{"formula": "pristine CoSi2(111) terminated by a complete Si–Co–Si triple layer", "case": "I atom (bonded to Ti) of intact adsorbed TiI4, at a coverage of 0.91/nm²", "xc": "r2SCAN on r2SCAN+rVV10 geometries", "remark": "partly dissociated, with a bond stretched by over 18%; at best metastable, as a reacted form is lower", "Bader charge of I (ground state) [e]": -0.49, "Bader charge of I (with the core hole, counting its charge) [e]": 0.03, "adsorbate's gain of Bader electrons with the core hole (which overstates the charge transfer)": 0.76}
{"formula": "tetragonal CNTi2", "sg": "I41/amd", "case": "vacancy-mediated Au diffusion, alloy with ordered site occupancy, diffusing atom at a Ti lattice site, forming a pair with a missing Ti atom", "xc": "PBEsol on r2SCAN geometries", "remark": "the same calculation in r2SCAN missed its lab check", "activation energy of diffusion at a fixed vacancy concentration [eV]": 2.29}
{"formula": "aminated (001) surface of monoclinic HfO2 with 3.8 bridging NH2 and 3.8 bridging OH groups per nm²", "case": "surface Hf atom (bonded to 6 O and N, and to F of the adsorbate; 1.4 Å below the adsorbate-free surface's top heavy atom) beside reacted XeF2 (split into Xe (with no bond to the surface) and 2 × F (on Hf)), at a coverage of 0.95/nm²", "xc": "PBEsol ΔSCF on r2SCAN+rVV10 geometries", "remark": "its lab check passed, but had no case like this; the surface is metastable, as it has a lower form; other products may be lower; less sure for a transition metal in a compound", "core-level Hf 4f7/2 binding-energy shift (relative to the substrate's own line) [eV]": 0.21}
{"formula": "Si0.5Ge0.5(100) terminated with OH on the Si and H on the Ge of every mixed Si–Ge dimer, in an alternating arrangement along the row", "case": "recoil ejection of Si(OH) from the surface, kick along the outward normal to the group Si(OH) as a whole, which has 2 Si-Ge and 1 Si-Si bonds to the surface and whose Si lies 2.13 Å below the highest atom, 1.22 nm² cell at 0 K, one trajectory after a recoil of 8.098 eV", "xc": "r2SCAN molecular dynamics", "gain in potential energy (at 103.3 fs) [eV]": 6.08, "gain in potential energy (at 128.52 fs) [eV]": 6.26}
{"formula": "6-layer WS2 in AbA BcB AbA CaC BcB CaC stacking", "case": "site order: bottom to top, uppercase = anion", "xc": "optB86b-vdW", "remark": "not checked against measurements", "spacing between the facing atomic planes of layers 1 and 2 (from the bottom) [Å]": 3.066, "spacing between the facing atomic planes of layers 2 and 3 (from the bottom) [Å]": 3.065, "spacing between the facing atomic planes of layers 3 and 4 (from the bottom) [Å]": 3.065, "spacing between the facing atomic planes of layers 4 and 5 (from the bottom) [Å]": 3.065, "spacing between the facing atomic planes of layers 5 and 6 (from the bottom) [Å]": 3.068}
{"formula": "short-circuited W(110)/HfO2(001)/W(110) capacitor with a polar Pca2_1 film", "case": "8 cation planes thick, bcc W strained to fit the film, abrupt single-domain model, polarization counted from cubic fluorite, with 1/2 H added for each outermost cation at its top interface, at the bottom electrode", "xc": "RPBE on r2SCAN+rVV10 geometries", "remark": "the same calculation in r2SCAN+rVV10 missed its lab check; includes any change in the interface's bonding", "change in the electron barrier on polarization switching (pointing away from the electrode minus toward it) [eV]": -0.45}
{"formula": "In-site-doped InN (P63mc, [Sn]/([Sn]+[In]) = 6.25%, N_Sn = 2.0×10²¹ cm⁻³)", "case": "periodic dopants in charge state q = 0, undoped lattice parameters from r2SCAN, w/o SOC", "xc": "TASK on r2SCAN geometries", "remark": "not checked against measurements", "number of free electrons per dopant": 1}
{"formula": "silicon (Si)", "case": "Al_Si–V_Si, most stable configuration of each charge state", "xc": "HSE06", "transition level above the valence band top at +1% strain under uniaxial stress along [110] in the most favourable orientation (+1/0) [eV]": 0.168}
{"formula": "sphalerite (zinc sulphide)", "case": "B_i, minimum-energy geometry along the jump path", "xc": "HSE06", "remark": "a rival form or path lies close; not checked against measurements", "relaxation volume (charge +3, Fermi level at the valence band top) [Å³]": 41.5, "relaxation volume (charge +3, Fermi level at the conduction band bottom) [Å³]": 71.9}
{"formula": "diamond (carbon)", "case": "B_C–S_C, most stable configuration of each charge state", "xc": "HSE06", "lowest principal value of the elastic dipole (positive if it expands the crystal) (charge 0) [eV]": 16.7, "middle principal value of the elastic dipole (positive if it expands the crystal) (charge 0) [eV]": 24.1, "highest principal value of the elastic dipole (positive if it expands the crystal) (charge 0) [eV]": 41.4}
{"formula": "HZO (HfZrO4)", "sg": "Pc", "case": "Si_Hf–V_O, O site, 2 Hf + 1 Zr neighbours at a mean 2.11 Å, net moment 1 μB at charge -1 and 0 μB at charge -2", "xc": "HSE06 + one-dimensional multiphonon theory", "remark": "it has rearranged away from the named sites; such values missed their lab check badly, and real capture can be far faster", "direct multiphonon capture cross-section at 300 K (electron capture at charge -1) [cm²]": 2.3e-16, "direct multiphonon capture cross-section at 150 K (electron capture at charge -1) [cm²]": 7.5e-17, "direct multiphonon capture cross-section at 450 K (electron capture at charge -1) [cm²]": 3.4e-16, "direct multiphonon capture coefficient at 300 K (electron capture at charge -1) [cm³/s]": 2e-09, "activation energy of the capture cross-section near 300 K (electron capture at charge -1) [eV]": 0.03}
{"formula": "wurtzite AlN", "sg": "P63mc", "case": "Hf on Al's site next to Zn on Al's site, charge -1, spin 1/2, about Cs symmetry, nucleus: Al with 4 N at 1.87 to 1.90 Å, 5.28 Å from the atom with the most spin", "xc": "HSE06", "quadrupole coupling eQVzz/h of ²⁷Al [MHz]": 2.01, "field-gradient asymmetry η": 0.28, "net spin on the atom (in its Voronoi cell) [electrons]": 0.008, "net s spin on the atom (in its PAW sphere) [electrons]": 0.002, "net p spin on the atom (in its PAW sphere) [electrons]": 0.002, "net d spin on the atom (in its PAW sphere) [electrons]": 0.001}
{"formula": "Al_3 cluster on a 1T-SnS2 monolayer", "case": "most stable structure located, not reacted with the substrate", "xc": "PBEsol", "remark": "the same calculation in r2SCAN+rVV10 missed its lab check; rests on an intact structure that is metastable against reacting with the surface", "energy per atom relative to the bulk metal [eV]": 0.78, "binding energy per atom against free atoms (positive if bound) [eV]": 3.03}
{"formula": "a-SiO2 with 4.1 surface OH sites per nm²", "case": "band of the bend of OH bonded to Si (mixed with the Si-O stretch of OH bonded to Si; motion of the slab's own bonds; the lower in wavenumber of 2 such; 5 modes per cell) at the reacting site before the step O-H* + HfCl4 → O-HfCl3* + HCl, computational cell 1.5 nm² in area", "xc": "r2SCAN+rVV10", "remark": "one small patch, and a learned potential made the glass", "share of the named motion in the band [%]": 53}
{"formula": "Li on Zr's site in amorphous ZrB2", "case": "mean over sites", "xc": "r2SCAN", "remark": "not checked against measurements; a learned potential made the glass", "substitution energy (against bulk Li and bulk Zr) [eV]": 1.70}
{"formula": "surface reaction Ir(acac)(a) → Ir(a) + acac(a) over Ir(100)", "case": "acac: acetylacetonate", "xc": "RPBE//rev-vdW-DF2", "remark": "this method puts whole depositions too far uphill", "reaction energy (each species adsorbed separately) [eV]": 0.00}
{"formula": "Si3N4 on polar Al0.25Ga0.75N surfaces", "case": "N atom (bonded to 3 Si at 1.70 to 1.77 Å; 5.2 Å from the defect's centre; 4.0 Å into the amorphous Si3N4 from the interface at the metal face (0001) of Al0.25Ga0.75N) at an N vacancy (charge -1; 1.2 Å into the amorphous Si3N4 from the interface at the metal face (0001) of Al0.25Ga0.75N) in a stack", "xc": "r2SCAN ΔSCF on HSE06 geometries", "remark": "atoms' shifts narrowly missed their lab check; one small model of the interface; includes this model's interface dipole", "core-level N 1s binding-energy shift (relative to the mean line inside the Al0.25Ga0.75N without the defect) [eV]": -0.17}
{"formula": "Ge monovacancy in the vicinity of the Si0.5Ge0.5(001)/SiO2 interface with Si0.5Ge0.5 epitaxially strained to Si", "case": "distance into Si0.5Ge0.5 from interface 2: 4.9 Å, first coordination shell of 2 Ge and 2 Si", "xc": "HSE06", "remark": "one site in one model; shallow levels aren't counted; a nearby site is lower; a lower state of another sort isn't counted; the defect moves or rebonds away from this site", "stable charge with the Fermi level at the VBM of Si0.5Ge0.5 [e]": 0.00, "stable charge with the Fermi level at the CBM of Si0.5Ge0.5 [e]": -2}
{"formula": "amorphous InZnO_x (In/Zn = 2/1)", "case": "Zn atom (neighbours O at 1.96, 2.00, 2.06 and 2.14 Å; H at 1.67 Å; nearest metal In at 3.00 Å; 1.67 Å from the defect) at interstitial H (charge -1; as H on metal; nearest metals Zn at 1.7 Å, In at 1.9 Å, In at 2.7 Å, In at 3.1 Å and In at 3.2 Å)", "xc": "LAK ΔSCF on r2SCAN geometries", "remark": "not checked against measurements; a learned potential made the glass; usually not the lowest form at this charge; without the cell's charged background, about 0.2 eV higher per unit of positive charge", "core-level Zn 2p binding-energy shift (relative to its element's mean in the defect-free film) [eV]": -0.43}
{"formula": "cubic AlOs", "sg": "Pm-3m", "case": "Mn_Al, element-rich limits at μi = μi(pure element) or where a vacancy formation energy reaches zero, other compounds neglected", "xc": "optB86b-vdW on r2SCAN geometries", "remark": "not checked against measurements", "solution energy (Os-rich, Mn from bulk Mn) [eV]": -0.14, "solution energy (Al-rich, Mn from bulk Mn) [eV]": 0.60}
{"formula": "monoclinic ZrO2", "sg": "P21/c", "case": "As on Zr's site, net spin 0 μB at charge +1 and 1 μB at charge 0", "xc": "r2SCAN", "remark": "one charge is never the lowest (negative U); the carrier changes its orbital on the way; the host also self-traps holes; such barriers missed their lab check, and real ones can be far lower", "classical capture barrier from the configuration-coordinate curves (hole capture at charge 0) [eV]": 0.02, "Marcus capture barrier (hole capture at charge 0) [eV]": 0.01}
{"formula": "monoclinic IGZO (InGaZnO4)", "sg": "P2/m", "case": "Ga_Zn–Li_Zn, Ga and Zn ordered in rows, charge +1, spin 1/2, about C1 symmetry, nucleus: Ga with 5 O at 1.87 to 2.15 Å, part of the defect, 4.14 Å from the atom with the most spin", "xc": "HSE06", "quadrupole coupling eQVzz/h of ⁶⁹Ga [MHz]": 9.29, "field-gradient asymmetry η": 0.44, "net spin on the atom (in its Voronoi cell) [electrons]": 0.000}
{"formula": "cubic AlSc", "sg": "Pm-3m", "case": "Au_Sc", "xc": "optB86b-vdW on r2SCAN geometries", "remark": "not checked against measurements", "solution energy (against bulk Au and bulk Sc) [eV]": 0.33}
{"formula": "splitting of Hf(NH2)Br2* into HfBr2* + NH2* on the mixed hafnium/nitrogen-terminated HfN(100) surface", "xc": "RPBE//rev-vdW-DF2", "activation barrier from the adsorbed reactant [eV]": 0.98}